When 4H-SiC (P63mc) with Cd on 2.78% of the C sites (1.3×10²¹ cm⁻³) (periodic array of neutral dopants, site beside 4 Si (hexagonal), at the undoped r2SCAN lattice, site symmetry 3m, no spin-orbit coupling) is calculated with LAK on r2SCAN geometries (remark: not checked against measurements; another form is close in energy, and other methods may prefer it), the calculated mean energy of the second-lowest majority-spin impurity band in the gap (above the valence band edge) is 2.08 eV, the calculated bottom of the second-lowest majority-spin impurity band in the gap (above the valence band edge) is 1.80 eV, the calculated top of the second-lowest majority-spin impurity band in the gap (above the valence band edge) is 2.73 eV, the filling of the second-lowest majority-spin impurity band in the gap is 81 %, the share on Cd of the second-lowest majority-spin impurity band in the gap is 30 % and the share on Cd's neighbors of the second-lowest majority-spin impurity band in the gap is 30 %.
We ran DFT-r2SCAN on 4H-SiC (P63mc) doped with cadmium to 3.0×10²¹ cm⁻³ (6.25% of the silicon sites) (neutral dopants periodically arranged on hexagonal sites (4 C neighbors, symmetry 3m), undoped lattice constants from r2SCAN, SOC omitted) (remark: not checked against measurements; another form is close in energy, and other methods may prefer it; the valence band edge is ill-defined) and found that its calculated mean energy of the second-lowest majority-spin impurity band in the gap (above the valence band edge) is 0.59 eV, its calculated bottom of the second-lowest majority-spin impurity band in the gap (above the valence band edge) is 0.050 eV, its calculated top of the second-lowest majority-spin impurity band in the gap (above the valence band edge) is 0.89 eV, its filling of the second-lowest majority-spin impurity band in the gap is 34 %, its share on Cd of the second-lowest majority-spin impurity band in the gap is 21 % and its share on Cd's neighbors of the second-lowest majority-spin impurity band in the gap is 57 %.
When heavily manganese-doped β-Ga2O3 (C2/m) with dopants occupying 8.33% of the gallium sites (3.2×10²¹ atoms/cm³) (neutral impurity under periodic boundary conditions, site surrounded by 6 O, site-symmetry group m (C_s), cell held at the undoped r2SCAN lattice, without spin-orbit coupling) is calculated with HSE06 on r2SCAN geometries (remark: not checked against measurements; another form is close in energy, and other methods may prefer it), the calculated mean energy of the second-lowest majority-spin impurity band in the gap (above the valence band edge) is 4.04 eV, the calculated bottom of the second-lowest majority-spin impurity band in the gap (above the valence band edge) is 3.85 eV, the calculated top of the second-lowest majority-spin impurity band in the gap (above the valence band edge) is 4.16 eV, the filling of the second-lowest majority-spin impurity band in the gap is 0.0 %, the share on Mn of the second-lowest majority-spin impurity band in the gap is 67 % and the share on Mn's neighbors of the second-lowest majority-spin impurity band in the gap is 25 %.